Task: estimate the r2SCAN ΔSCF on r2SCAN+rVV10 geometries result for a Mo atom (in Cl3MoO; bonded to O and 3 Cl, and to 2 Ru of the surface) of the adsorbed product of the step MoOCl4 → MoOCl3* + Cl* on uncovered (0001) face of ruthenium (adsorbed at an areal density of 0.99/nm²) (remark: not checked against measurements; the product may have lower forms; less sure for a transition metal in a compound).
Answer: core-level Mo 3d5/2 binding-energy shift (relative to Mo bonded to O and 4 Cl in gaseous MoOCl4, after adding the adsorbate-free surface's work function) -6.25 eV, initial-state part of the Mo 3d5/2 shift (relative to Mo bonded to O and 4 Cl in gaseous MoOCl4, after adding the adsorbate-free surface's work function) -2.73 eV and final-state (screening) part of the Mo 3d5/2 shift (relative to Mo bonded to O and 4 Cl in gaseous MoOCl4, after adding the adsorbate-free surface's work function) -3.52 eV

Q: What does rev-vdW-DF2//r2SCAN+rVV10 give for the reaction [S]* + Hf(OiPr)4 → OiPr* + [S]Hf(OiPr)3* (Hf(OiPr)4 = tetraisopropoxohafnium) at a full inhibitor layer of butanethiol (bound by BuSH → C4H9* + S* + ½ H2; 2.7 per nm²) on clean (110) facet of W (slab cell with a surface area of 1.48 nm²) (remark: not checked against measurements)?
A: The reaction energy (from the separated reactants to the adsorbed products) is 0.18 eV and the reaction energy (from the separated reactants to the separated products) is 4.38 eV.

Task: estimate the scalar-relativistic r2SCAN result for the Ne + Zn system (two neutral atoms in free space) (lowest electronic state found, classical scattering, repulsive part of the potential, vs. center-of-mass energy) (remark: not checked against measurements).
Answer: momentum-transfer cross section (at 100 eV) 2.67 Å², momentum-transfer cross section (at 300 eV) 1.54 Å², momentum-transfer cross section (at 1000 eV) 0.721 Å² and momentum-transfer cross section (at 3000 eV) 0.330 Å²

Q: What does PBEsol on r2SCAN+rVV10 geometries give for a proton bound to O at the 180° domain wall on (100) in polar orthorhombic (Pca21) Hf0.5Zr0.5O2 (with the tetragonal pattern kept and the polar layers in register, cations ordered in planes that alternate along c, charge +1, defect at (0.25, 0.75, 0.25) of the non-polar parent's cell, 3-fold O site, one defect per 51 Å² of wall) (remark: not checked against measurements; uncorrected for its images' field, which can attract the wall)?
A: The size of its energy difference between the two domains is 0.016 eV.

Task: estimate the rev-vdW-DF2 on r2SCAN+rVV10 geometries result for one He atom in HfO2 with an amorphous structure (lowest-energy site in one cell, centered 2.35 Å from the nearest atom of the pristine glass, shortest contact He–O 2.40 Å) (remark: not checked against measurements; a learned potential made the glass).
Answer: solution energy (from the free gas, negative if bound) 0.24 eV

Q: What does PBEsol give for the coincidence interface of RuAl(110) with Ti(0001) (commensurate 10:18 supercell, rotated 5.3°, with Ti strained -2.2%/-4.2%) (remark: the same calculation in r2SCAN missed its lab check; an idealized interface; the partner is strained, as a thick film wouldn't be; its electronic or magnetic state is unsure)?
A: The work of adhesion is 5.01 J/m².

Task: estimate the r2SCAN+rVV10 result for tetragonal (P42/nmc) Hf0.75Zr0.25O2 with Sr on 3.12% of the cation sites and compensating vacancies on 1.56% of the O sites (stress-free, one quasi-random Hf23Zr8SrO63 cell) (remark: the tetragonal cell is distorted, and is tetragonal only on average).
Answer: mean Born effective charge of Sr 2.62 e, mean Born effective charge of Hf 5.24 e, mean Born effective charge of Zr 5.30 e and mean Born effective charge of O -2.63 e

Task: estimate the HSE06 result for Co at an interstitial site in wurtzite GaN (charge +2, spin 3/2, about C3v symmetry, nucleus: N with 4 Ga at 1.98 to 2.00 Å, 2.41 Å from the atom with the most spin, mean of 3 alike).
Answer: net p spin on the atom (in its PAW sphere) 0.033 electrons